Relaxed structures from a DFT study of atomic H adsorbed on Al-terminated γ-TiAl(110) precovered with 21.2 F per nm²

They can include metastable forms and reference structures, such as a clean host or a free molecule. Learned potentials proposed many of the starting structures, and made any amorphous part.

A slab (Al48F29HTi36), relaxed in rev-vdW-DF2 with the first 48 atoms held:
114
Lattice="12.1905 0 0 -4.0635 11.2331 0 0 0 25" pbc="T T F"
Al 0 1.404 6
Al 4.064 1.404 6
Al 8.127 1.404 6
Al 0 4.212 6
Al 4.064 4.212 6
Al 8.127 4.212 6
Al 0 7.021 6
Al 4.064 7.021 6
Al 8.127 7.021 6
Al 0 9.829 6
Al 4.064 9.829 6
Al 8.127 9.829 6
Ti 2.032 0 7.404
Ti 6.095 0 7.404
Ti 10.159 0 7.404
Ti 2.032 2.808 7.404
Ti 6.095 2.808 7.404
Ti 10.159 2.808 7.404
Ti -2.032 5.617 7.404
Ti 2.032 5.617 7.404
Ti 6.095 5.617 7.404
Ti -2.032 8.425 7.404
Ti 2.032 8.425 7.404
Ti 6.095 8.425 7.404
Al 0 1.404 8.808
Al 4.064 1.404 8.808
Al 8.127 1.404 8.808
Al 0 4.212 8.808
Al 4.064 4.212 8.808
Al 8.127 4.212 8.808
Al 0 7.021 8.808
Al 4.064 7.021 8.808
Al 8.127 7.021 8.808
Al 0 9.829 8.808
Al 4.064 9.829 8.808
Al 8.127 9.829 8.808
Ti 2.032 0 10.212
Ti 6.095 0 10.212
Ti 10.159 0 10.212
Ti 2.032 2.808 10.212
Ti 6.095 2.808 10.212
Ti 10.159 2.808 10.212
Ti -2.032 5.617 10.212
Ti 2.032 5.617 10.212
Ti 6.095 5.617 10.212
Ti -2.032 8.425 10.212
Ti 2.032 8.425 10.212
Ti 6.095 8.425 10.212
Al 4.089 1.387 11.647
Al 8.149 1.405 11.559
Al 0.009 1.45 11.648
Al 4.096 4.183 11.613
Al 8.107 4.208 11.569
Al 4.107 7.02 11.601
Al 8.071 7.048 11.569
Al 4.109 9.826 11.585
Al 8.082 9.829 11.59
Al 0.017 4.233 11.704
Al -0.006 7.041 11.703
Al -0.006 9.807 11.803
Ti 10.082 2.807 12.902
Ti 9.95 5.623 12.941
Ti 6.216 0.045 12.961
Ti 10.193 0.043 13.031
Ti 2.104 2.8 13.011
Ti 6.183 2.865 12.975
Ti 2.21 5.618 13.047
Ti 6.174 5.583 13.04
Ti -2.168 11.231 12.954
Ti -2.222 8.399 13.074
Ti 2.172 8.402 13.056
Ti 6.071 8.442 13.065
Al -0.014 7.029 14.307
F 6.866 1.468 14.442
Al -0.09 4.355 14.396
F 2.962 9.876 14.402
F 9.199 6.803 14.508
H 4.876 8.123 14.457
F -2.91 9.912 14.504
F 10.263 4.247 14.626
F 4.844 0.093 14.716
F 2.467 1.359 14.681
F 4.653 5.443 14.725
F 2.766 6.96 14.697
Al -0.29 9.812 14.722
F 2.529 4.21 14.784
F 4.578 2.678 14.886
Al 11.397 1.413 15.095
Al 8.638 1.494 15.146
F 1.025 8.621 15.101
Al 7.476 7.003 15.209
F -1.202 8.232 15.198
Al 4.639 9.847 15.235
Al 7.519 9.896 15.194
Al 7.074 4.258 15.403
F 0.162 2.942 15.545
F 0.046 5.76 15.655
Al 4.273 7.017 15.71
Al 3.885 1.221 15.925
Al 3.968 4.117 15.908
F 8.11 0.089 16.146
F 0.043 0.176 16.122
F 7.997 2.912 16.111
F 8.11 8.421 16.154
F -0.903 10.737 16.181
F 10.13 1.725 16.327
F 7.949 5.559 16.302
F 5.885 6.968 16.429
F 3.831 8.584 16.427
F 6.081 9.835 16.38
F 5.647 4.108 16.593
F 3.174 2.772 16.79
F 3.56 5.665 16.785
F 5.073 1.106 17.095

A slab (Al48F29HTi36), relaxed in rev-vdW-DF2 with the first 48 atoms held:
114
Lattice="12.1905 0 0 -4.0635 11.2331 0 0 0 25" pbc="T T F"
Al 0 1.404 6
Al 4.064 1.404 6
Al 8.127 1.404 6
Al 0 4.212 6
Al 4.064 4.212 6
Al 8.127 4.212 6
Al 0 7.021 6
Al 4.064 7.021 6
Al 8.127 7.021 6
Al 0 9.829 6
Al 4.064 9.829 6
Al 8.127 9.829 6
Ti 2.032 0 7.404
Ti 6.095 0 7.404
Ti 10.159 0 7.404
Ti 2.032 2.808 7.404
Ti 6.095 2.808 7.404
Ti 10.159 2.808 7.404
Ti -2.032 5.617 7.404
Ti 2.032 5.617 7.404
Ti 6.095 5.617 7.404
Ti -2.032 8.425 7.404
Ti 2.032 8.425 7.404
Ti 6.095 8.425 7.404
Al 0 1.404 8.808
Al 4.064 1.404 8.808
Al 8.127 1.404 8.808
Al 0 4.212 8.808
Al 4.064 4.212 8.808
Al 8.127 4.212 8.808
Al 0 7.021 8.808
Al 4.064 7.021 8.808
Al 8.127 7.021 8.808
Al 0 9.829 8.808
Al 4.064 9.829 8.808
Al 8.127 9.829 8.808
Ti 2.032 0 10.212
Ti 6.095 0 10.212
Ti 10.159 0 10.212
Ti 2.032 2.808 10.212
Ti 6.095 2.808 10.212
Ti 10.159 2.808 10.212
Ti -2.032 5.617 10.212
Ti 2.032 5.617 10.212
Ti 6.095 5.617 10.212
Ti -2.032 8.425 10.212
Ti 2.032 8.425 10.212
Ti 6.095 8.425 10.212
Al 4.088 1.382 11.64
Al 8.123 1.382 11.574
Al 4.096 4.183 11.594
Al 8.097 4.198 11.571
Al 4.103 7.028 11.599
Al 8.087 7.049 11.563
Al 4.094 9.831 11.594
Al 8.096 9.883 11.582
Al 0.025 1.447 11.675
Al 0.016 4.231 11.695
Al 0 9.802 11.716
Al -0.001 7.027 11.822
Ti 10.046 2.79 12.899
Ti 9.947 5.631 12.898
Ti -2.226 8.48 12.901
Ti 2.016 0.02 12.978
Ti 10.192 0.039 12.991
Ti 2.141 2.793 13.01
Ti 6.153 2.818 12.968
Ti 2.171 5.575 12.989
Ti 6.205 5.617 13.015
Ti 2.156 8.422 13.012
Ti 6.096 8.444 13.02
Ti 2.052 11.231 12.972
Al -0.069 4.378 14.39
F 2.847 9.91 14.394
F 6.735 1.389 14.462
F -2.633 9.883 14.495
F 10.288 4.315 14.585
F 4.585 5.333 14.567
F 2.707 6.927 14.553
F -2.176 6.985 14.56
F 2.412 1.329 14.744
Al -0.38 7.459 14.727
F 2.428 4.204 14.783
F 4.471 2.683 14.85
Al 8.583 1.498 15.099
Al 11.379 1.451 15.064
Al 4.689 9.819 15.123
Al 7.647 9.896 15.058
F 0.422 10.995 15.059
Al 7.235 7.06 15.212
F 1.02 8.503 15.226
Al 7.092 4.271 15.315
Al 4.352 7.038 15.383
F 0.034 5.862 15.537
F 0.122 2.996 15.571
Al 3.944 4.16 15.871
F 0.106 0.192 15.986
Al 3.795 1.294 16.004
F 8.173 8.378 16.017
F 8.152 0.05 16.067
F 7.974 2.919 16.075
F 8.03 5.626 16.112
F -1.047 8.493 16.172
F 3.893 8.551 16.232
F 10.111 1.71 16.292
F 6.184 9.864 16.253
F 5.857 6.916 16.433
F 5.655 4.153 16.5
Al 0.193 9.783 16.455
F 3.571 5.742 16.624
F 3.162 2.863 16.831
F 5.198 1.277 16.948
F -1.036 11.116 16.886
H 1.121 9.584 17.688

A slab (Al48F29HTi36), relaxed in rev-vdW-DF2 with the first 48 atoms held:
114
Lattice="12.1905 0 0 -4.0635 11.2331 0 0 0 25" pbc="T T F"
Al 0 1.404 6
Al 4.064 1.404 6
Al 8.127 1.404 6
Al 0 4.212 6
Al 4.064 4.212 6
Al 8.127 4.212 6
Al 0 7.021 6
Al 4.064 7.021 6
Al 8.127 7.021 6
Al 0 9.829 6
Al 4.064 9.829 6
Al 8.127 9.829 6
Ti 2.032 0 7.404
Ti 6.095 0 7.404
Ti 10.159 0 7.404
Ti 2.032 2.808 7.404
Ti 6.095 2.808 7.404
Ti 10.159 2.808 7.404
Ti -2.032 5.617 7.404
Ti 2.032 5.617 7.404
Ti 6.095 5.617 7.404
Ti -2.032 8.425 7.404
Ti 2.032 8.425 7.404
Ti 6.095 8.425 7.404
Al 0 1.404 8.808
Al 4.064 1.404 8.808
Al 8.127 1.404 8.808
Al 0 4.212 8.808
Al 4.064 4.212 8.808
Al 8.127 4.212 8.808
Al 0 7.021 8.808
Al 4.064 7.021 8.808
Al 8.127 7.021 8.808
Al 0 9.829 8.808
Al 4.064 9.829 8.808
Al 8.127 9.829 8.808
Ti 2.032 0 10.212
Ti 6.095 0 10.212
Ti 10.159 0 10.212
Ti 2.032 2.808 10.212
Ti 6.095 2.808 10.212
Ti 10.159 2.808 10.212
Ti -2.032 5.617 10.212
Ti 2.032 5.617 10.212
Ti 6.095 5.617 10.212
Ti -2.032 8.425 10.212
Ti 2.032 8.425 10.212
Ti 6.095 8.425 10.212
Al 8.131 1.398 11.571
Al 4.099 4.184 11.627
Al 8.111 4.225 11.574
Al 4.126 7.011 11.587
Al 8.062 7.062 11.563
Al 4.098 9.843 11.589
Al 8.088 9.882 11.599
Al 4.088 1.38 11.667
Al 0.012 1.452 11.676
Al 0.018 4.258 11.7
Al 0.004 7.018 11.673
Al 0.001 9.783 11.742
Ti 10.061 2.833 12.899
Ti 9.934 5.736 12.941
Ti 1.978 0.023 12.969
Ti 10.128 0.051 13.03
Ti 2.086 2.836 12.99
Ti 6.197 2.824 12.955
Ti 6.197 5.598 13.023
Ti 2.214 5.681 13.044
Ti -2.269 8.44 13
Ti 2.269 8.398 13.008
Ti 2.105 11.197 12.976
Ti 6.078 8.477 13.074
Al 0.001 7.422 14.274
Al -0.092 4.451 14.392
H 4.847 8.152 14.435
F 6.717 1.375 14.468
F -2.638 9.883 14.532
F 10.268 4.376 14.593
F 9.362 7.005 14.597
F 2.65 9.79 14.593
F 2.307 1.403 14.746
F 4.624 5.487 14.704
F 2.726 7.05 14.773
F 0.362 11.092 14.849
F 4.5 2.649 14.906
F 2.51 4.236 14.858
Al 8.577 1.466 15.087
Al 11.359 1.498 15.061
Al 7.605 9.91 15.12
Al 7.549 7.053 15.175
Al 4.628 9.881 15.23
Al 7.109 4.281 15.315
F 0.038 5.931 15.48
F 0.095 3.046 15.574
Al 4.299 7.06 15.713
F 0.014 8.643 15.733
Al 3.693 1.309 15.888
Al 3.992 4.174 15.902
F 0.081 0.233 15.988
F 7.953 2.892 16.056
F 8.05 0.094 16.162
F 8.012 5.565 16.222
F 8.141 8.482 16.167
F 10.092 1.713 16.299
F 6.129 9.919 16.299
F 5.934 6.976 16.387
F 5.674 4.115 16.539
F 3.918 8.622 16.463
Al 0.538 10.198 16.484
F 5.126 0.799 16.847
F 3.612 5.702 16.809
F -1.057 11.047 16.772
F 3.278 2.796 16.89
F 1.426 9.547 17.711

A slab (Al48F29HTi36), relaxed in rev-vdW-DF2 with the first 48 atoms held:
114
Lattice="12.1905 0 0 -4.0635 11.2331 0 0 0 25" pbc="T T F"
Al 0 1.404 6
Al 4.064 1.404 6
Al 8.127 1.404 6
Al 0 4.212 6
Al 4.064 4.212 6
Al 8.127 4.212 6
Al 0 7.021 6
Al 4.064 7.021 6
Al 8.127 7.021 6
Al 0 9.829 6
Al 4.064 9.829 6
Al 8.127 9.829 6
Ti 2.032 0 7.404
Ti 6.095 0 7.404
Ti 10.159 0 7.404
Ti 2.032 2.808 7.404
Ti 6.095 2.808 7.404
Ti 10.159 2.808 7.404
Ti -2.032 5.617 7.404
Ti 2.032 5.617 7.404
Ti 6.095 5.617 7.404
Ti -2.032 8.425 7.404
Ti 2.032 8.425 7.404
Ti 6.095 8.425 7.404
Al 0 1.404 8.808
Al 4.064 1.404 8.808
Al 8.127 1.404 8.808
Al 0 4.212 8.808
Al 4.064 4.212 8.808
Al 8.127 4.212 8.808
Al 0 7.021 8.808
Al 4.064 7.021 8.808
Al 8.127 7.021 8.808
Al 0 9.829 8.808
Al 4.064 9.829 8.808
Al 8.127 9.829 8.808
Ti 2.032 0 10.212
Ti 6.095 0 10.212
Ti 10.159 0 10.212
Ti 2.032 2.808 10.212
Ti 6.095 2.808 10.212
Ti 10.159 2.808 10.212
Ti -2.032 5.617 10.212
Ti 2.032 5.617 10.212
Ti 6.095 5.617 10.212
Ti -2.032 8.425 10.212
Ti 2.032 8.425 10.212
Ti 6.095 8.425 10.212
Al 0.008 1.449 11.649
Al 4.089 1.386 11.646
Al 8.149 1.405 11.559
Al 4.096 4.183 11.612
Al 8.107 4.208 11.57
Al 4.108 7.021 11.6
Al 8.071 7.047 11.569
Al 4.109 9.826 11.586
Al 8.081 9.828 11.59
Al 0.018 4.233 11.704
Al -0.005 7.041 11.7
Al -0.006 9.807 11.802
Ti 10.082 2.807 12.901
Ti 9.953 5.623 12.941
Ti 6.215 0.044 12.961
Ti 10.191 0.041 13.033
Ti 2.104 2.799 13.009
Ti 6.181 2.864 12.973
Ti 2.212 5.618 13.042
Ti 6.172 5.583 13.037
Ti -2.167 11.229 12.952
Ti -2.222 8.397 13.075
Ti 2.17 8.401 13.054
Ti 6.071 8.439 13.063
Al -0.018 7.031 14.302
F 6.868 1.468 14.439
Al -0.096 4.354 14.394
F 2.96 9.872 14.401
F 9.198 6.8 14.509
H 4.881 8.124 14.456
F -2.913 9.912 14.502
F 10.257 4.245 14.627
F 4.85 0.091 14.719
F 2.467 1.356 14.679
F 4.653 5.441 14.721
F 2.766 6.959 14.693
Al -0.288 9.813 14.715
F 2.529 4.208 14.779
F 4.579 2.675 14.884
Al 11.398 1.41 15.094
Al 8.64 1.489 15.143
F 1.022 8.615 15.1
Al 7.475 7.001 15.208
F -1.205 8.234 15.193
Al 4.638 9.847 15.232
Al 7.518 9.898 15.192
Al 7.075 4.255 15.4
F 0.159 2.944 15.544
F 0.049 5.76 15.649
Al 4.273 7.016 15.706
Al 3.885 1.218 15.925
Al 3.968 4.115 15.904
F 8.106 0.088 16.146
F 0.044 0.175 16.123
F 7.999 2.909 16.107
F 8.108 8.421 16.151
F -0.902 10.733 16.177
F 10.131 1.722 16.325
F 7.947 5.557 16.3
F 5.884 6.967 16.425
F 3.83 8.582 16.424
F 6.079 9.834 16.377
F 5.647 4.106 16.588
F 3.172 2.772 16.786
F 3.56 5.664 16.781
F 5.069 1.106 17.099

A slab (Al48F29HTi36), relaxed in rev-vdW-DF2 with the first 48 atoms held:
114
Lattice="12.1905 0 0 -4.0635 11.2331 0 0 0 25" pbc="T T F"
Al 0 1.404 6
Al 4.064 1.404 6
Al 8.127 1.404 6
Al 0 4.212 6
Al 4.064 4.212 6
Al 8.127 4.212 6
Al 0 7.021 6
Al 4.064 7.021 6
Al 8.127 7.021 6
Al 0 9.829 6
Al 4.064 9.829 6
Al 8.127 9.829 6
Ti 2.032 0 7.404
Ti 6.095 0 7.404
Ti 10.159 0 7.404
Ti 2.032 2.808 7.404
Ti 6.095 2.808 7.404
Ti 10.159 2.808 7.404
Ti -2.032 5.617 7.404
Ti 2.032 5.617 7.404
Ti 6.095 5.617 7.404
Ti -2.032 8.425 7.404
Ti 2.032 8.425 7.404
Ti 6.095 8.425 7.404
Al 0 1.404 8.808
Al 4.064 1.404 8.808
Al 8.127 1.404 8.808
Al 0 4.212 8.808
Al 4.064 4.212 8.808
Al 8.127 4.212 8.808
Al 0 7.021 8.808
Al 4.064 7.021 8.808
Al 8.127 7.021 8.808
Al 0 9.829 8.808
Al 4.064 9.829 8.808
Al 8.127 9.829 8.808
Ti 2.032 0 10.212
Ti 6.095 0 10.212
Ti 10.159 0 10.212
Ti 2.032 2.808 10.212
Ti 6.095 2.808 10.212
Ti 10.159 2.808 10.212
Ti -2.032 5.617 10.212
Ti 2.032 5.617 10.212
Ti 6.095 5.617 10.212
Ti -2.032 8.425 10.212
Ti 2.032 8.425 10.212
Ti 6.095 8.425 10.212
Al 8.069 7.049 11.535
Al 4.084 1.386 11.64
Al 8.125 1.385 11.576
Al 4.098 4.184 11.596
Al 8.1 4.207 11.569
Al 4.116 7.025 11.595
Al 4.101 9.839 11.592
Al 8.097 9.882 11.57
Al 0.026 1.452 11.675
Al 0.012 4.238 11.703
Al -0.011 9.784 11.738
Al 0.004 7.023 11.796
Ti 10.042 2.807 12.904
Ti 9.899 5.68 12.942
Ti 2.011 0.019 12.973
Ti 6.093 0.011 12.974
Ti 10.208 0.047 12.991
Ti 2.129 2.799 13.009
Ti 6.164 2.823 12.974
Ti 2.184 5.6 13.001
Ti 6.215 5.614 13.028
Ti -2.298 8.438 12.965
Ti 2.191 8.414 13.022
Ti 6.114 8.452 13.01
Al -0.093 4.412 14.378
F 2.893 9.93 14.372
F 6.736 1.391 14.456
F 2.796 6.923 14.547
Al -0.229 7.389 14.49
F -2.671 9.906 14.5
F 10.27 4.34 14.609
F 4.65 5.312 14.57
F 9.327 6.943 14.564
F 2.411 1.335 14.725
F 2.462 4.219 14.768
F 4.487 2.672 14.855
F 0.43 10.991 15.008
Al 8.584 1.507 15.105
Al 11.382 1.478 15.062
F 1.069 8.513 15.078
Al 4.694 9.841 15.127
Al 7.623 9.917 15.111
Al 7.51 7.023 15.19
Al 7.093 4.265 15.375
Al 4.464 7.037 15.357
F 0.129 3.021 15.548
F 0.036 5.872 15.525
Al 3.954 4.155 15.877
F -1.047 8.402 15.931
F 0.1 0.229 15.999
Al 3.787 1.274 15.989
F 8.14 0.064 16.07
F 7.948 2.884 16.108
F 8.139 8.463 16.118
F 8.031 5.55 16.237
F 3.946 8.538 16.207
F 10.112 1.735 16.287
Al 0.129 9.714 16.337
F 6.16 9.922 16.275
F 5.965 6.925 16.35
F 5.653 4.121 16.528
F 3.634 5.747 16.618
F 3.154 2.848 16.815
F -1.072 11.054 16.796
F 5.163 1.229 16.962
H 1.021 9.458 17.586

A slab (Al48F29Ti36), relaxed in rev-vdW-DF2 with the first 48 atoms held:
113
Lattice="12.1905 0 0 -4.0635 11.2331 0 0 0 25" pbc="T T F"
Al 0 1.404 6
Al 4.064 1.404 6
Al 8.127 1.404 6
Al 0 4.212 6
Al 4.064 4.212 6
Al 8.127 4.212 6
Al 0 7.021 6
Al 4.064 7.021 6
Al 8.127 7.021 6
Al 0 9.829 6
Al 4.064 9.829 6
Al 8.127 9.829 6
Ti 2.032 0 7.404
Ti 6.095 0 7.404
Ti 10.159 0 7.404
Ti 2.032 2.808 7.404
Ti 6.095 2.808 7.404
Ti 10.159 2.808 7.404
Ti -2.032 5.617 7.404
Ti 2.032 5.617 7.404
Ti 6.095 5.617 7.404
Ti -2.032 8.425 7.404
Ti 2.032 8.425 7.404
Ti 6.095 8.425 7.404
Al 0 1.404 8.808
Al 4.064 1.404 8.808
Al 8.127 1.404 8.808
Al 0 4.212 8.808
Al 4.064 4.212 8.808
Al 8.127 4.212 8.808
Al 0 7.021 8.808
Al 4.064 7.021 8.808
Al 8.127 7.021 8.808
Al 0 9.829 8.808
Al 4.064 9.829 8.808
Al 8.127 9.829 8.808
Ti 2.032 0 10.212
Ti 6.095 0 10.212
Ti 10.159 0 10.212
Ti 2.032 2.808 10.212
Ti 6.095 2.808 10.212
Ti 10.159 2.808 10.212
Ti -2.032 5.617 10.212
Ti 2.032 5.617 10.212
Ti 6.095 5.617 10.212
Ti -2.032 8.425 10.212
Ti 2.032 8.425 10.212
Ti 6.095 8.425 10.212
Al 4.071 1.429 11.574
Al 8.108 1.384 11.596
Al 4.08 4.21 11.584
Al 8.116 4.224 11.614
Al 4.062 7.05 11.612
Al 8.126 7.066 11.643
Al 0.01 9.783 11.591
Al 4.039 9.846 11.644
Al 0.048 1.41 11.692
Al 0.024 4.208 11.666
Al 0.013 6.987 11.67
Al 8.134 9.852 11.658
Ti 6.102 2.842 12.931
Ti 10.093 2.787 12.884
Ti 10.084 5.662 12.919
Ti -2.028 8.481 12.931
Ti 10.175 0.02 12.984
Ti 2.133 2.796 12.979
Ti 2.111 5.59 12.979
Ti 6.162 5.639 12.992
Ti 1.969 8.408 13.039
Ti 6.022 8.458 13.037
Ti -1.896 11.202 12.983
Ti 1.766 11.218 13.061
F 6.76 1.425 14.386
Al -0.001 4.28 14.409
F 2.658 9.86 14.449
F -2.069 9.805 14.458
F 10.351 4.326 14.588
F 4.531 5.367 14.553
F 2.585 6.937 14.585
F 4.472 0.081 14.713
F 2.335 1.412 14.704
F -1.868 7.068 14.71
F 4.516 2.701 14.834
F 2.422 4.176 14.796
Al 11.388 1.402 15.033
Al 8.598 1.483 15.03
F 0.509 8.333 14.954
Al 4.489 9.794 15.096
Al 7.315 9.881 15.117
Al 7.111 4.311 15.237
Al 7.177 7.067 15.163
Al 4.281 7.065 15.361
F 0.129 2.9 15.61
Al 3.791 1.264 15.833
F 0.133 5.608 15.751
Al -0.496 7.264 15.783
F 0.08 0.065 15.924
Al 3.96 4.177 15.857
F 8.131 8.427 15.932
F 8.046 0.075 16.021
F 8.009 2.95 15.976
F 8.042 5.67 16.065
F 10.099 1.644 16.262
F 3.758 8.531 16.268
F 5.991 9.841 16.345
F 5.811 6.931 16.4
F 5.688 4.165 16.461
F 3.551 5.733 16.631
F 3.283 2.839 16.821
F 3.023 0.14 16.988
F 5.197 1.097 16.974
F -0.885 7.678 17.326
Al 0.469 10.962 18.195
